First-principles data

Within r2SCANh, tetragonal Al₁₅Ga₁₆InAs₃₂ (I-42m) is found to have a calculated SOC-corrected band gap of 1.83 eV, a ρ of 4.58 g/cc and an energy relative to competing phases of 6 meV per atom.

Within HSE06 hybrid DFT, orthorhombic Ti₄ZrPb₅O₁₅ (Cmm2) is found to have a calculated SOC-corrected band gap of 3.29 eV, a ρ of 7.55 g/cc and an energy relative to competing phases of 16 meV per atom.

Within r2SCANh, monoclinic W₇Ti₈Tl₈SeO₄₀F₈ (C2) is found to have a calculated SOC-corrected band gap of 3.79 eV, a ρ of 6.54 g/cc and an energy relative to competing phases of 41 meV per atom.

Within r2SCANh, triclinic Zn₈HgMg₁₅Se₁₆S₈ (P1) is found to have a calculated SOC-corrected band gap of 3.25 eV, a ρ of 3.77 g/cc and an energy relative to competing phases of 33 meV per atom.

tetragonal Nb₄Ta₄CuAg₇O₂₄ (I4mm) was studied in HSE06 hybrid DFT, where its calculated SOC-corrected band gap equals 1.75 eV, its ρ equals 7.65 g/cc and its energy relative to competing phases equals 75 meV per atom.

cubic CdMg₁₅C₈ (F-43m) was studied in r2SCANh, where its calculated SOC-corrected band gap equals 1.67 eV, its ρ equals 2.96 g/cc and its energy relative to competing phases equals 227 meV per atom.

monoclinic Sn₁₅HfCa₈O₄₀ (Cm) was studied in HSE06 hybrid DFT, where its calculated SOC-corrected band gap equals 3.46 eV, its ρ equals 5.33 g/cc and its energy relative to competing phases equals 79 meV per atom.

Within r2SCANh, tetragonal Ga₁₆Zn₇CaGe₈N₃₂ (I-42m) is found to have a calculated SOC-corrected band gap of 2.89 eV, a ρ of 6.01 g/cc and an energy relative to competing phases of 28 meV per atom.

Al15Si8SbSe8 (C2) was studied in r2SCANh, where its calculated SOC-corrected band gap equals 1.41 eV, its ρ equals 3.05 g/cc and its energy relative to competing phases equals 134 meV per atom.

Within HSEsol, CdZn15Be16Te32 (I-4m2) is found to have a calculated SOC-corrected band gap of 2.08 eV, a ρ of 5.52 g/cc and an energy relative to competing phases of 26 meV per atom.

Within r2SCANh, triclinic TiCa₁₆Ge₁₅O₄₈ (P-1) is found to have a calculated SOC-corrected band gap of 4.07 eV, a ρ of 5.13 g/cc and an energy relative to competing phases of 58 meV per atom.

Ca7ZnHf12O32 (Cm) was studied in HSE06 hybrid DFT, where its calculated SOC-corrected band gap equals 5.61 eV.